DFT results

orthorhombic BiMnO3 (bismuth manganese oxide) in Pnma, double counting: following, kelvin: 600; PBEsol+DMFT at 600 K; relative DMFT spectral weight of the magnetic ions at the poorer gap edge (taken as 0 for no gap or a gap set by a wide band) 0.00 %
monoclinic In2V2O7 (indium vanadium oxide) in C2/m, double counting: fixed, kelvin: 600; r2SCAN+DMFT at 600 K with a fixed double counting; relative DMFT spectral weight of the magnetic ions at the poorer gap edge (taken as 0 for no gap or a gap set by a wide band) 0.00 %
monoclinic Sr3CuMnO6 (strontium copper manganese oxide) in C2/c, double counting: following, kelvin: 600; PBEsol+DMFT at 600 K; relative DMFT spectral weight of the magnetic ions at the poorer gap edge (taken as 0 for no gap or a gap set by a wide band) 26 %
monoclinic Cu2NiSiO5 in C2/m, double counting: following, kelvin: 600; r2SCAN+DMFT at 600 K; relative DMFT spectral weight of the magnetic ions at the poorer gap edge (taken as 0 for no gap or a gap set by a wide band) 46 %